We ran r2SCAN+rVV10 on polar orthorhombic (Pca21) Hf0.5Zr0.5O2 ((111) film at -3% biaxial strain, one quasi-random Hf16Zr16O64 cell) (remark: not checked against measurements) and found that its average clamped static dielectric constant is 21.6, its static dielectric constant perpendicular to the film plane at constant strain is 23.4, its mean high-frequency relative permittivity is 4.92, its low-frequency dielectric constant along [100], the long axis, at constant strain is 18.6, its strain-clamped static dielectric constant ε<sub>bb</sub> is 22.5 and its ε<sub>33</sub>^S (static, polar axis c) is 23.7.

When rutile TiO2 with 1 Ga for Ti and 1 P for Ti in 8 formula units (lowest arrangement found, stress-free, space group P1, the ideal rutile cell's axes a ≤ b, single domain at 0 K and fixed strain) is calculated with LDA (remark: the same calculation in r2SCAN+rVV10 missed its lab check; functionals give different space groups; the cell is polar, so this may be a frozen ferroelectric's response; undoped rutile TiO2 comes out much too soft), the mean static relative permittivity is 77.0, the zero-frequency relative permittivity along a is 78.8, the zero-frequency dielectric constant for E ∥ b is 81.7 and the c-axis static κ is 70.4.

We ran r²SCAN on (Sc, Nb)-codoped t-Hf<sub>0.5</sub>Zr<sub>0.5</sub>O<sub>2</sub> (P42/nmc) with dopants on 12.5% and 12.5% of cation sites, respectively (unstressed, disorder represented by a single Hf<sub>12</sub>Zr<sub>12</sub>Sc<sub>4</sub>Nb<sub>4</sub>O<sub>64</sub> quasirandom cell) (remark: the same calculation in r2SCAN+rVV10 missed its lab check) and found that its average clamped static dielectric constant is 49.0, its smallest principal static relative permittivity, strain-clamped is 19.3, its second-largest principal static permittivity at constant strain is 49.9 and its ε<sub>max</sub>^S (static, largest principal value) is 77.9.

We ran PBEsol on monoclinic (P21/c) ZrO2 with Ga on 6.25% of the cation sites and compensating vacancies on 1.56% of the O sites (clamped to the polar phase's (001) plane at 0% biaxial strain, in its own lowest orientation, one quasi-random Zr30Ga2O63 cell) (remark: not checked against measurements) and found that its average clamped static dielectric constant is 20.5, its static permittivity normal to the film at fixed strain, with its long axis along the film's normal and its twofold axis in the film's plane is 17.4, its mean high-frequency relative permittivity is 5.25, its smallest principal static relative permittivity, strain-clamped is 17.1, its second-largest principal static permittivity at constant strain is 21.9 and its ε<sub>max</sub>^S (static, largest principal value) is 22.5.

When Zr-substituted anatase TiO<sub>2</sub> (1 Zr on Ti sites per 16 formula units) (stress-free, space group P-4m2, the ideal anatase cell's axes a ≤ b, single domain at 0 K and fixed strain) is calculated with PBEsol (remark: the same calculation in r2SCAN+rVV10 missed its lab check), the mean static relative permittivity is 57.2, the zero-frequency relative permittivity along a is 71.6, the zero-frequency dielectric constant for E ∥ b is 71.6 and the c-axis static κ is 28.3.

When TiO<sub>2</sub>:Mg,Ta (rutile, 4 Mg_Ti + 8 Ta_Ti in 12 f.u.) (lowest arrangement found, stress-free, space group P42/mnm, the ideal rutile cell's axes a ≤ b, single domain at 0 K and fixed strain) is calculated with PBEsol (remark: the same calculation in r2SCAN+rVV10 missed its lab check; undoped rutile TiO2 comes out much too soft), the mean static relative permittivity is 31.0, the zero-frequency relative permittivity along a is 30.6, the zero-frequency dielectric constant for E ∥ b is 30.6 and the c-axis static κ is 31.9.

When a perovskite cell of 4 SrTiO<sub>3</sub> units with 3 of its strontium atoms replaced by barium (lowest arrangement found, (001) film at -1% biaxial strain, space group Pm, pseudocubic axes a ≤ b, single domain at 0 K and fixed strain) is calculated with PBEsol (remark: the same calculation in r2SCAN+rVV10 missed its lab check; functionals give different space groups; for one orientation of the dopants; the cell is polar, so this may be a frozen ferroelectric's response; omits the quantum motion that keeps real SrTiO3 non-polar), the mean static relative permittivity is 305, the static dielectric constant ε<sub>s</sub> normal to the film plane is 38.0, the zero-frequency relative permittivity along a is 438, the zero-frequency dielectric constant for E ∥ b is 438 and the c-axis static κ is 38.0.

When tetragonal (P42/nmc) ZrO2 with Si on 6.25% of the cation sites and uncompensated vacancies on 1.56% of the O sites (stress-free, one quasi-random Zr30Si2O63 cell) is calculated with r²SCAN (remark: the same calculation in r2SCAN+rVV10 missed its lab check; the tetragonal cell is distorted, and is tetragonal only on average), the average clamped static dielectric constant is 45.3, the smallest principal static relative permittivity, strain-clamped is 21.5, the second-largest principal static permittivity at constant strain is 46.5 and the ε<sub>max</sub>^S (static, largest principal value) is 67.9.

We ran r2SCAN+rVV10 with PBEsol's Born charges and ε∞ on anatase TiO2 ((001) film at +0.5% biaxial strain, space group I41/amd, the ideal anatase cell's axes a ≤ b, single domain at 0 K and fixed strain) (remark: this method missed its lab check) and found that its mean static relative permittivity is 52.6, its static dielectric constant ε<sub>s</sub> normal to the film plane is 27.5, its zero-frequency relative permittivity along a is 65.2, its zero-frequency dielectric constant for E ∥ b is 65.2 and its c-axis static κ is 27.5.

We ran r2SCAN+rVV10 on monoclinic (P21/c) Hf0.5Zr0.5O2 with S on 6.25% of the anion sites (unstressed, disorder represented by a single Hf<sub>16</sub>Zr<sub>16</sub>O<sub>60</sub>S<sub>4</sub> quasirandom cell) and found that its average clamped static dielectric constant is 20.7, its smallest principal static relative permittivity, strain-clamped is 17.5, its second-largest principal static permittivity at constant strain is 21.4 and its ε<sub>max</sub>^S (static, largest principal value) is 23.3.

When (Pb, H) co-doped rutile TiO<sub>2</sub> (1 Ti-site Pb and 2 interstitial H in 8 f.u.) (lowest-energy config. found, zero-stress cell, s.g. Cm, ideal-rutile axes a ≤ b, monodomain, const. strain, 0 K) is calculated with LDA (remark: the same calculation in r2SCAN+rVV10 missed its lab check; undoped rutile TiO2 comes out much too soft), the mean static relative permittivity is 46.8, the zero-frequency relative permittivity along a is 41.9, the zero-frequency dielectric constant for E ∥ b is 51.8 and the c-axis static κ is 46.6.

We ran r²SCAN on t-HfO<sub>2</sub>:Y (P42/nmc) with 12.5% Y on the cation sublattice and 3.12% charge-compensating V_O on the O sublattice (ε<sub>xx</sub> = ε<sub>yy</sub> = +2% referred to the polar phase's (111) plane, this phase's own lowest-energy orientation, one SQS realization, Hf<sub>28</sub>Y<sub>4</sub>O<sub>62</sub>) (remark: the same calculation in r2SCAN+rVV10 missed its lab check; the tetragonal cell is distorted, and is tetragonal only on average) and found that its average clamped static dielectric constant is 34.9, its static ε^S<sub>33</sub> in the film frame, fourfold axis at ~55° to the film normal is 26.5, its smallest principal static relative permittivity, strain-clamped is 25.6, its second-largest principal static permittivity at constant strain is 32.2 and its ε<sub>max</sub>^S (static, largest principal value) is 47.0.